Calculated properties

| compound | symmetry | system | method | remark | result |
|---|---|---|---|---|---|
| Al1 Cu2 In1 O4 | P-3m1 | neutral antisite aluminum on the indium sublattice (Al<sub>In</sub>), 32-atom cell, from the pure elements | r2SCAN+D4 | doubtful: it includes the strain energy of another functional's geometry | E<sub>f</sub> -4.28 eV |
| PdAu | - | (110) film, about 10 Å thick ({100} on the underlying cubic axes), with Pt for the outermost Au | DFT (LDA) | doubtful | E<sub>vac</sub> − E<sub>F</sub> 5.84 eV |
| CsCl-type SiRu (110) | - | 4.1 Å film | DFT (PBEsol) | - | density of electronic states g(E) within roughly 0.2 eV on either side of the Fermi level 0.790 states/eV per atom |
| dicalcium nitride (11-20) | R-3m | 8.9 Å film | DFT (LDA) | - | density of electronic states g(E) within roughly 0.2 eV on either side of the Fermi level 0.335 states/eV per atom |
| Cd1 Pb1 Se2 | Pmn2<sub>1</sub> | - | DFT (PBE) | - | calculated band gap 0.58 eV |
| germanium diselenide | P-3m1 | germanium-site chromium (Cr<sub>Ge</sub>), 1 in 9 | rev-vdW-DF2 | doubtful | density of electronic states g(E) within roughly 0.4 eV on either side of the Fermi level 0.419 states/eV per atom; spin polarisation of the electronic states near the Fermi level -1.19 % |
| Mn1 Ni1 | P4/mmm | nickel-site mercury (Hg<sub>Ni</sub>), 1 in 18 | DFT (PBEsol) | - | mean distance between the dopant and its 12 nearest neighbours 2.700 Å; volume change per atom 6.932 % |
| InAl3As2Sb2 | Pmm2 | - | DFT (r2SCAN) | - | atomic volume 27.4 Å3/atom |
| As3 Ga1 In2 (100) | I-4m2 | 8.4 Å film | DFT (PBEsol) | - | VBM depth below vacuum 4.88 eV |
| W2Si3Ge | Amm2 | (010) surface, 4.6 Å film | DFT (LDA) | doubtful | density of electronic states g(E) within roughly 0.2 eV on either side of the Fermi level 0.735 states/eV per atom |
| CsTlSnCl6 | F-43m | - | PET-OMAD-S (machine-learned potential) | - | highest phonon frequency at q = 0 for the cell used in the calculation 296.6 cm-1 |
| W2Mo2S7Se | P3m1 | neutral W vacancy (next to 3 S and 3 Se), 36-atom cell | rev-vdW-DF2 | - | calculated electronic gap between occupied and empty levels 0.000 eV |
| calcium plumbate (010) | Pbam | 4.9 Å film | HSE06@PBE | - | calculated lowest direct bandgap 3.214 eV |
| Al2 Ni1 Zn1 (100) | P2<sub>1</sub>/m | 18.6 Å film | DFT (PBE) | - | E<sub>vac</sub> − E<sub>F</sub> 4.12 eV |
| Al2 C1 S1 (11-20) | R3m | 8.5 Å film | DFT (PBE) | - | calculated band gap 0.00 eV |
| LiGaO2 | Pna21 | (100) surface, 10.8 Å film | DFT (PBEsol) | - | E<sub>surf</sub> 1.37 J/m2 |